{"formula": "O_i point defect near the interface of a-ZrO₂ on a-Al₂O₃", "case": "5.3 Å deep in the amorphous ZrO₂ measured from interface #1, number of Zr bonds 3 for charge +2 e and 3 for charge -2 e", "xc": "HSE06", "remark": "one site in one model; a metastable level; the glass itself may hold the carrier; its depth differs with its charge; this method missed its lab check; includes rebonding", "vertical CTL (+1 → 0) referenced to the VBM of a-ZrO₂ [eV]": 2.99, "E_rel (q: +1 → 0, after the vertical transition) [eV]": 2.52, "mass-weighted displacement ΔQ between charge states +1 and 0 [amu^½ Å]": 14.8}